Computed values

With r2SCAN, we obtain for LiSrPrTeO6 (#8) a cell volume per atom of 12.3 Å3/atom. With DD-RSH-CAM with spin-orbit coupling, we obtain for InSiSe3 (P-31m) a calculated DD-RSH-CAM minimum direct gap minus fundamental gap of 0.38 eV.